[ωB97M-V with measured sublimation enthalpies and rev-vdW-DF2's formation energy of the solid] reaction 2 Ni(dmap)2(g) + SiH3CH3(g) → Ni2Si(s) + 2 Hdmap(g) + 2 CH3N(CH3)CH2C(CH3)O(g) + 3/2 H2(g) + CH3(g), Hdmap: 1-dimethylamino-2-propanol, dmap: 1-dimethylamino-2-propoxide (remark: this method missed its lab check): ΔrH(298 K) = 0.15 eV
[DFT (PBEsol)] hydroxylated α-cristobalite SiO2(101) (single silanols, 4.9 OH/nm²), band of the C-C stretch of CH3 bonded to C (mixed with the rock of CH3 bonded to C; the 2nd highest in wavenumber of 3 such; one mode per cell) at the reacting site after the step O-H* + Mo(NtBu)2(NMe2)2 → O-Mo(NtBu)2(NMe2)* + HNMe2, 1.6 nm² cell (remark: the product may have lower forms): d_avg of the bonds involved in the stretching mode = 1.532 angstrom
[r2SCAN+rVV10] F-terminated Si0.5Ge0.5(100)-(2×1) with one F per dimer atom, etch step (*GeF)(*Si)2SiF + H(g) → (*Si)2SiHF + *GeF• (H• breaking the Si-Ge dimer bond, from the Si side), at a site with one Si that starts bonded to F at 1.60, Si at 2.35, Si at 2.36 and Ge at 2.47 Å, whose 2.47 Å bond breaks, 1.22 nm² cell (remark: one random arrangement of the alloy): zero-point energy correction to the reaction energy relative to the separated reactants = 0.20 eV
[transition-state theory on r2SCAN+rVV10] non-crystalline Si2N2O with functional groups at areal densities of 1.7 nm⁻² (NH2), 3.4 nm⁻² (OH) and 3.4 nm⁻² (NH), etch step (*N)(*O)2Si(NH2) + H2O(g) → (*O)2Si(NH2)(OH) + *NH (H2O breaking the Si-N back bond), at the Si that starts bonded to O at 1.63, O at 1.64, N at 1.71 and N at 1.72 Å, whose 1.72 Å bond breaks, 1.18 nm² cell (remark: this method missed its lab check on barriers; a higher saddle may lie on the way; its edge-sharing tetrahedra may be unusually reactive; one patch of a glass that a learned potential made; one site of one small amorphous model; the surface is metastable, as it has a lower form): log10 of the reaction rate per free site in s⁻¹ from the gas phase at 1 Torr and 250 °C = -4.8, log10 of the reaction rate per free site in s⁻¹ from the gas phase at 1 Torr and 600 °C = -2.1, log10 of the forward rate constant (s⁻¹) at 25 °C, starting from the adsorbed reactant = -12.9, log10 of the forward rate constant (s⁻¹) at 250 °C, starting from the adsorbed reactant = -2.0, log10 of the forward rate constant (s⁻¹) at 600 °C, starting from the adsorbed reactant = 3.8
[LAK on r2SCAN geometries] amorphous indium gallium zinc oxide with an atomic ratio of In:Ga:Zn = 1:3:6, Ga atom (bonded to 4 O; 3.06 Å from the defect) at an O vacancy holding two H (charge +2; as one H on metal and a hydroxyl; the missing O was bonded to 1 Ga and 3 Zn; nearest metals Ga at 1.6 Å, Zn at 2.1 Å, Zn at 2.1 Å, Zn at 2.6 Å and In at 3.4 Å) (remark: such values missed their lab check; a learned potential made the glass): ⁷¹Ga quadrupolar coupling constant C_Q = -18.6 MHz
[r2SCAN ΔSCF on HSE06 geometries] model 2 of an amorphous SiO2 film on amorphous InGaZnO4, In atom (bonded to 4 O at 2.04 to 2.11 Å; 1.4 Å from the defect's centre; at the interface) at an O vacancy with added 2 H (charge +2; 1.1 Å into the amorphous SiO2 from the interface) in a stack (remark: atoms' shifts narrowly missed their lab check; one small model of the interface; a final state kept from drawing electrons into an empty level): In 3d binding energy shift with respect to the same atom without the defect = 1.52 eV
[DD-PBE0 on HSE06 geometries] monoclinic gallium oxide, Fe_{Ga}–Ge_{Ga}, charge +1, spin 5/2, on the Ga site with 4 O at a mean 1.84 Å and the Ga site with 6 O at a mean 2.00 Å, about C1 symmetry, nucleus: O with 2 Ga at 1.84 Å and 1 Fe at 1.96 Å, 1.96 Å from the atom with the most spin: isotropic ¹⁷O hyperfine constant A_iso = -15.6 MHz, ¹⁷O anisotropic hfi parameter (A∥ − a)/2 = -2.00 MHz, ¹⁷O quadrupolar coupling constant CQ = 5.79 MHz, Voronoi spin population of the atom = 0.108 electrons
[rev-vdW-DF2] bare rutile SnO2(110), ordered monolayer of the phosphonic acid C11H25O4P (R-PO(OH)2 → RPO3H* + H*, R = 11-hydroxyundecyl, H* on a surface anion), 3.11 molecules per nm², 2 per cell (remark: this kind of calculation missed its lab check; sensitive to the slab's thickness; such tilts were far too large; a proton has passed between the heads, so the equation gives their average form): tail tilt ⟨θ⟩ from the surface normal = 57 deg
[DD-RSH-CAM] ZnTe (F-43m), interstitial Fe (remark: a lower state may be missing; this method missed its lab check on levels): ZPL energy for electron capture by the +2 charge state = 1.52 eV, lattice reorganization energy λ (e⁻ capture, initial q = +2) = 0.19 eV, average phonon energy ⟨ħω⟩ for electron trapping at a defect of charge +2 = 22 meV, lower bound on the electron–phonon coupling strength (Huang–Rhys S) for electron capture at defect charge +2 = 8.9, configuration-coordinate crossing-point barrier for electron capture by the +2 charge state = 2.30 eV, luminescence peak if a centre of charge +2 captures an electron radiatively = 1.33 eV
[PBEsol on HSE06 geometries] α-Al2O3 (R-3c), Y on Al's site next to Zr on Al's site, charge 0, spin 1/2, about C3 symmetry, nucleus: O with 4 Al at 1.86 to 1.99 Å, 3.39 Å from the atom with the most spin, mean of 3 alike: isotropic ¹⁷O hyperfine constant A_iso = -3.60 MHz, ¹⁷O anisotropic hfi parameter (A∥ − a)/2 = -0.49 MHz, ¹⁷O quadrupolar coupling constant CQ = 2.07 MHz, Voronoi spin population of the atom = 0.009 electrons
[r2SCAN+rVV10 on rev-vdW-DF2 geometries] unmodified platinum (111), ordered monolayer of the alkyne C8H6 (R-C≡CH → RCC* + ½ H2, R = phenyl), 5 molecules per nm², 2 per cell (remark: not checked against measurements; includes a rearrangement of the surface): ΔE_rxn per molecule (vs uncoated surface + gas, negative if favourable) = -1.97 eV
[r2SCAN+rVV10] tetragonal (P42/nmc) HfO2 with Sr on 6.25% of the cation sites and Nb on 12.5% of the cation sites, stress-free, one quasi-random Hf26Nb4Sr2O64 cell (remark: not checked against measurements; the tetragonal cell is distorted, and is tetragonal only on average): ε∞ (mean) = 4.79
[ωB97X-D3(BJ)] an intermediate of the gas-phase reaction Zr(N(CH3)2)4 + Si(NH2)4 → Zr(N(CH3)2)3(NH2) + Si(NH2)3(N(CH3)2), singlet, with both the old and the new bonds; second reactant: a molecular model of an amino group; surface modeled: silicon nitride: Si-N internuclear distance for the bond formed in going from reactants to products = 2.00 angstrom, Mayer bond order for the silicon–nitrogen bond established in the course of the reaction = 0.70
[HSE06 ΔSCF on r2SCAN geometries] amorphous Ga-Zn-O with Ga:Zn = 2:1, O atom (of a hydroxyl; neighbours Ga at 1.86 Å (which has 4 O), Ga at 2.00 Å (5 O); H at 0.979 Å; 0.98 Å from the defect) at interstitial H (charge -1; as a hydroxyl; nearest metals Ga at 2.4 Å, Ga at 2.6 Å, Ga at 2.9 Å, Zn at 3.0 Å and Ga at 3.1 Å) (remark: a learned potential made the glass; metals trap two of the electrons; without the cell's charged background, about 0.2 eV higher per unit of positive charge): O 1s XPS binding energy shift vs. the mean over O atoms in the defect-free film = 1.64 eV
[RPBE on r2SCAN geometries] ScAl (Pm-3m), Na migration by the vacancy mechanism, on Sc's site, paired with a vacancy of Sc (remark: the same calculation in r2SCAN missed its lab check; the whole cell distorts, so it may depend on the cell's size; an upper bound): diffusion activation energy at constant vacancy concentration = 1.47 eV
[HSE06 on r2SCAN geometries] amorphous In-Ga-O with In:Ga = 1:1, H atom (neighbours In at 1.85 Å (which has 4 O), Ga at 2.07 Å (4 O); nearest O at 2.63 and 2.65 Å) at an O vacancy holding one H (charge +1; as H on metal; the missing O was bonded to 2 In and 2 Ga; nearest metals Ga at 2.1 Å, In at 2.2 Å, Ga at 2.4 Å, In at 2.9 Å and In at 3.4 Å) (remark: such values missed their lab check, which had only other elements; a learned potential made the glass; the structure isn't a minimum in HSE06): quadrupolar coupling C_Q(²H) = 0.046 MHz, electric field gradient asymmetry parameter = 0.27
[HSE06 ΔSCF on r2SCAN geometries] amorphous In-Ga oxide (In:Ga = 1:2), In atom (neighbours O at 2.10, 2.19, 2.20, 2.26 and 2.30 Å; H at 1.80 Å; nearest metal Ga at 3.03 Å; 1.8 Å from the defect) at an O vacancy with one H 2.3 Å away (charge -1; as H on metal; the missing O was bonded to 1 In and 3 Ga; the metals nearest to the vacant site are Ga at 1.6 Å, Ga at 1.7 Å, Ga at 2.3 Å, In at 2.7 Å and Ga at 3.3 Å) (remark: not checked against measurements; a learned potential made the glass; metals trap two of the electrons, and in HSE06 such forms are almost never as stable as charge +1; without the cell's charged background, about 0.2 eV higher per unit of positive charge): In 3d XPS binding energy shift vs. the mean over In atoms in the defect-free film = -0.47 eV
[DFT (PBEsol)] supported Al_6 cluster on 1L HfS2 (1T polytype), lowest form found, unreacted with the surface (remark: the same calculation in r2SCAN+rVV10 missed its lab check; a larger cell may hold a lower, longer shape): Eb/n relative to isolated adatoms (positive = attractive) = -0.05 eV, detachment energy of one atom to an isolated adatom = -0.02 eV, energy per metal atom referenced to the bulk phase of the metal = 1.01 eV, E_bind per atom, free-atom reference (positive = stable) = 2.80 eV, energy required to break up into separate 4- and 2-atom clusters on the surface = -0.32 eV, energy required to break up into separate 3- and 3-atom clusters on the surface = -0.13 eV
[harmonic transition-state theory on rev-vdW-DF2] elementary step MoF6* → MoF5* + F* on the Si termination of tetragonal MoSi2(112) at 7.3 nm⁻² H precoverage, 1.24 nm² cell (remark: this method missed its lab check on clean surfaces' barriers; the surface itself rearranges; the layer rearranges into a higher form than its reference, and a lower one may exist; any barrier to entering the layer is left out; the saddle is mainly another motion than the bond's breaking; may be too fast, as any rise to the separated fragments isn't counted): log10 of the reactive sticking probability at 300 °C, assuming no blocking by the layer = 0.0
[HSE06 ΔSCF on r2SCAN+rVV10 geometries] clean Ge(100)-p(2×2) with buckled dimers, S atom (bonded to 2 H, and to Ge of the surface) of intact adsorbed H2S, coverage 0.78 per nm² (remark: its lab check passed, but had no case like this; less sure, as electrons probably drifted into a level that the hole pulls down): S 2p3/2 core ionization energy (relative to the vacuum level of the surface with no adsorbate, calibrated using one experimental peak) = 169.28 eV
[harmonic transition-state theory on rev-vdW-DF2] reaction Ti(CH3NCH2)(N(CH3)2)* → Ti(N(CH3)2)* + CH3NCH2* on Si/Ti-terminated Ti5Si3(0001) (remark: this method missed its lab check on barriers; the program warned about an electronic state): log10 of the forward rate coefficient in s⁻¹ at 200 °C = 5.2, log10 of the forward rate coefficient in s⁻¹ at 300 °C = 6.6, log10 of the forward rate coefficient in s⁻¹ at 400 °C = 7.6, log10 of the reverse rate constant in s⁻¹ at 300 °C, per site at unit coverages = 9.9
[r2SCAN + transition-state theory with a kT/h prefactor] regular O atom near the interface of Al2O3 on cation-terminated In0.5Ga0.5As(001), 0.8 Å into the amorphous Al2O3 from interface 2, the lower cation-terminated (001) face of In0.5Ga0.5As against Al2O3, total charge +1, reaction: H in a bond of the channel → H on the interface's O (remark: one path at one site in one model; the bonds that change differ from those named; not checked against measurements): log10(kf/s⁻¹) with zero-point energy correction at 125 °C = 2.4, log10(kf/s⁻¹) with zero-point energy correction at 400 °C = 6.9
[optB86b-vdW on r2SCAN geometries] tantalum diboride (TaB2) (P6/mmm), Si diffusion by exchange with a vacancy, on Ta's site, paired with a vacancy of Ta (remark: the same calculation in r2SCAN missed its lab check; an upper bound): diffusion activation energy at constant vacancy concentration = 3.79 eV
[DFT (r2SCAN)] hydrogen interstitial near the interface between orthorhombic HfO2(100) and amorphous SiO2, 2.8 Å into the amorphous SiO2 from interface 2, bonded to 1 O at charge +1, bonded to 1 Hf + 1 Si at charge -1 (remark: one site in one model; one charge is only metastable; its depth differs with its charge; the same calculation in HSE06 missed its lab check): Fermi energy, from the orthorhombic HfO2 VBM, at which charge states +1 and 0 are equally stable = 5.37 eV